At the r²SCAN+rVV10 level, amorphous Zn80Al20 oxide (remark: a learned potential made the glass; this method failed its lab check; its conductivities tend to be low) shows an Allen–Feldman κ at 100 K of 0.439 W/(m·K), an Allen–Feldman κ at 150 K of 0.562 W/(m·K), an Allen–Feldman κ at 200 K of 0.645 W/(m·K), an Allen–Feldman κ at 250 K of 0.702 W/(m·K), an Allen–Feldman κ at 400 K of 0.789 W/(m·K) and an Allen–Feldman κ at 500 K of 0.815 W/(m·K).
At the r²SCAN+rVV10 level, amorphous silicon-nitrogen (66 at.% Si and 34 at.% N, 3.3 g/cm3) (remark: a learned potential made the glass; the glass is under strong stress; this method failed its lab check; its conductivities tend to be low) shows an Allen–Feldman κ at 600 K of 1.21 W/(m·K).
At the r²SCAN+rVV10 level, amorphous Hf84Mg16 oxynitride with 21% N (remark: a learned potential made the glass; this method failed its lab check; its conductivities tend to be low) shows an Allen–Feldman κ at 100 K of 0.397 W/(m·K), an Allen–Feldman κ at 150 K of 0.545 W/(m·K), an Allen–Feldman κ at 200 K of 0.660 W/(m·K), an Allen–Feldman κ at 250 K of 0.744 W/(m·K), an Allen–Feldman κ at 400 K of 0.881 W/(m·K) and an Allen–Feldman κ at 500 K of 0.924 W/(m·K).
At the r²SCAN+rVV10 level, a-Se0.49Ge0.45As0.06 (remark: a learned potential made the glass; this method failed its lab check; its conductivities tend to be low) shows an Allen–Feldman κ at 600 K of 0.194 W/(m·K).
At the r²SCAN+rVV10 level, amorphous silicon strontium oxynitride (Si0.91Sr0.09O0.588N0.882) (remark: a learned potential made the glass; this method failed its lab check; its conductivities tend to be low) shows an Allen–Feldman κ at 100 K of 0.395 W/(m·K), an Allen–Feldman κ at 150 K of 0.620 W/(m·K), an Allen–Feldman κ at 200 K of 0.794 W/(m·K), an Allen–Feldman κ at 250 K of 0.924 W/(m·K), an Allen–Feldman κ at 400 K of 1.16 W/(m·K) and an Allen–Feldman κ at 500 K of 1.24 W/(m·K).
At the r²SCAN+rVV10 level, amorphous tin germanium oxide (Ge/(Sn+Ge) = 0.22) (remark: a learned potential made the glass; this method failed its lab check; its conductivities tend to be low) shows an Allen–Feldman κ at 600 K of 0.869 W/(m·K).
At the r²SCAN+rVV10 level, a-Si3B2 (1.956 g/cm3) (remark: a learned potential made the glass; this method failed its lab check; its conductivities tend to be low) shows an Allen–Feldman κ at 100 K of 0.358 W/(m·K), an Allen–Feldman κ at 150 K of 0.481 W/(m·K), an Allen–Feldman κ at 200 K of 0.553 W/(m·K), an Allen–Feldman κ at 250 K of 0.596 W/(m·K), an Allen–Feldman κ at 400 K of 0.654 W/(m·K) and an Allen–Feldman κ at 500 K of 0.669 W/(m·K).
At the r²SCAN+rVV10 level, amorphous hafnium aluminum oxynitride (Hf0.73Al0.27O1.427N0.292) (remark: a learned potential made the glass; this method failed its lab check; its conductivities tend to be low) shows an Allen–Feldman κ at 600 K of 1.02 W/(m·K).